Calculated properties

LAK on r2SCAN geometries predicts that CdTe (F-43m) at a substitutional Al doping level of 9.0×10²⁰ cm⁻³ (Cd-site dopant fraction x = 6.25%) (periodic array of neutral dopants, at the undoped r2SCAN+rVV10 lattice, no spin-orbit coupling) (remark: the same calculation in HSE06 missed its lab check) has an optical bandgap increase with E<sub>F</sub> raised rigidly in the undoped host bands to give the same electron count of 1.209 eV, a m*<sub>e</sub>,opt of the undoped host in the RBA at matched carrier density of 0.363 mₑ and an unscreened plasmon energy of the undoped host at matched electron density in the rigid-band approximation (RBA) of 1.85 eV.
TASK on r2SCAN geometries gives InGaZnO4 (R3m) with Ge on 4% of the Ga sites (4.9×10²⁰ cm⁻³) (crystal with Ga and Zn in separate layers, periodic array of neutral dopants, at the undoped r2SCAN lattice, no spin-orbit coupling) (remark: the same calculation in HSE06 missed its lab check) an optical bandgap increase with E<sub>F</sub> raised rigidly in the undoped host bands to give the same electron count of 0.721 eV, a m*<sub>e</sub>,opt of the undoped host in the RBA at matched carrier density of 0.369 mₑ and an unscreened plasmon energy of the undoped host at matched electron density in the rigid-band approximation (RBA) of 1.35 eV.
HSE06 on r2SCAN geometries gives CdTe (F-43m) at a substitutional N doping level of 9.0×10²⁰ cm⁻³ (Te-site dopant fraction x = 6.25%) (periodic array of neutral dopants, at the undoped r2SCAN+rVV10 lattice, no spin-orbit coupling) (remark: this method missed its lab check) a doping-induced increase in optical bandgap of 0.013 eV, an optical effective mass of holes m*<sub>opt</sub> of 0.668 mₑ and an unscreened plasma frequency of 1.37 eV.
HSE06 on r2SCAN geometries gives InAs (F-43m) at a substitutional Sn doping level of 5.6×10²⁰ cm⁻³ (As-site dopant fraction x = 3.12%) (periodic array of neutral dopants, at the undoped r2SCAN+rVV10 lattice, no spin-orbit coupling) (remark: this method missed its lab check) a doping-induced increase in optical bandgap of 0.232 eV.
r2SCAN meta-GGA gives GaAs (F-43m) with Mn on 3.12% of the Ga sites (6.9×10²⁰ cm⁻³) (periodic array of neutral dopants, at the undoped r2SCAN lattice, site symmetry -43m, no spin-orbit coupling) (remark: the same calculation in HSE06 missed its lab check) a shift of the absorption onset to higher energy on adding as many holes to the rigid bands of the undoped host of 0.417 eV, a rigid-band m*<sub>opt</sub> of the dopant-free host at matched hole concentration of 0.409 mₑ and an unscreened intraband plasma energy ħω_p of the dopant-free host with the Fermi level rigidly shifted to the same hole density of 1.52 eV.